Computed values

At the r2SCAN+U+rVV10 level, CoSbO2(PO4) [P21/c, #14] shows a density of 5.07 g/cm³ and an energy above competing phases of 59 meV/atom. According to r2SCAN+U, Cu5O4 [C2/m, #12] has a calculated band gap of 0.59 eV. According to r2SCAN+U, CuCdO2 [Cmme] has a volume of 11.8 Å³ per atom. At the r2SCAN level, the (0001) surface of Sb2B3N3Te3 [P321] shows a surface energy of 0.03 J/m². According to r2SCAN, SiB4CO6 [F-43m] has an energy of formation of -2.14 eV per atom. At the r2SCAN level, Rh3V2O10 [P42/mnm, #136] shows a shear modulus of 94 GPa and a Young's modulus of 250 GPa. At the r2SCAN level, CrGe4 [C2, #5] shows a volume of 18.4 Å³ per atom. At the r2SCAN level, TiW4Mn5 [Cmmm, #65] shows a net moment of 0.00 μB per atom. At the r2SCAN level, PtAu2O5 [C2/m, #12] (remark: the magnetic order is undecided) shows a net moment of 0.00 μB per atom. According to GW (G0W0 from HSE06), Na4CdO3 [Cc, #9] has a calculated band gap of 3.65 eV. At the r2SCAN level, the (041) surface of TlAgBiF6 [Cmmm, #65] shows a surface energy of 0.29 J/m². According to r2SCAN+rVV10, BaGe2NbN5 [R3m] has a net moment of 0.00 μB per atom.